Calculated properties

ThPb, (11-20) film, about 9 Å thick, with Ge for the outermost Pb by GGA-PBEsol => density of states within about 0.2 eV of the Fermi level 0.819 states/eV per atom
AlCu3, (111) film, about 8 Å thick, with Sb for the outermost Al by revPBE (remark: doubtful) => density of states within about 0.2 eV of the Fermi level 0.296 states/eV per atom
PtBiTe (P213), (001) surface, 10.1 Å film by optB88-vdW => density of states within about 0.2 eV of the Fermi level 0.415 states/eV per atom
PdAg2 (C2/m), (100) surface, 16.9 Å film by GGA-PBEsol => density of states within about 0.2 eV of the Fermi level 0.331 states/eV per atom
Al$_{3}$Ag (Pm-3m, No. 221), (111)-oriented surface, slab thickness = 11.6 Å by revPBE => density of states within about 0.2 eV of the Fermi level 0.424 states/eV per atom
ThS (Fm-3m), (110) surface, 4.0 Å film by LDA (remark: doubtful) => density of states within about 0.2 eV of the Fermi level 1.258 states/eV per atom
L21 TiCo$_{2}$Mn, (110)-oriented surface, slab thickness = 6.2 Å by r²SCAN (remark: doubtful) => density of states within about 0.2 eV of the Fermi level 0.647 states/eV per atom, spin polarisation near the Fermi level -37.37 %, largest spin moment on one atom 3.779 μB
MoRuGe$_{2}$ (P2$_{1}$, No. 4), (100)-oriented surface, slab thickness = 14.7 Å by LDA => density of states within about 0.2 eV of the Fermi level 0.742 states/eV per atom
InTiAs2 (P3m1) by GGA-PBE => density of states within about 0.2 eV of the Fermi level 0.686 states/eV per atom, largest spin moment on one atom 0.583 μB
HfTaC$_{2}$ (P4/mmm, No. 123), (110)-oriented surface, slab thickness = 9.0 Å by GGA-PBE => density of states within about 0.2 eV of the Fermi level 0.209 states/eV per atom
ZrTi$_{2}$N$_{3}$ (Immm, No. 71), (010)-oriented surface, slab thickness = 4.4 Å by GGA-PBEsol => density of states within about 0.2 eV of the Fermi level 0.534 states/eV per atom
CdI2-type FeBr$_{2}$, atomically thin sheet, 3-layer by r2SCAN+rVV10 => density of states within about 0.2 eV of the Fermi level 0.811 states/eV per atom, spin polarisation near the Fermi level -100 %, largest spin moment on one atom 3.577 μB
RhPd$_{2}$ (P-3m1, No. 164) by LDA => density of states within about 0.2 eV of the Fermi level 2.017 states/eV per atom, mean Fermi velocity 2.832 10⁵ m/s
Zr5CN4 (I4/mmm), (110) surface, 4.6 Å film by LDA => density of states within about 0.2 eV of the Fermi level 0.494 states/eV per atom
Pb, thin (0001)-oriented layer, roughly 15 Å in thickness, outermost Pb sites occupied by Sn by GGA-PBE => density of states within about 0.2 eV of the Fermi level 0.676 states/eV per atom
fcc Ag, (001)-oriented surface, slab thickness = 8.0 Å by GGA-PBE => density of states within about 0.2 eV of the Fermi level 0.262 states/eV per atom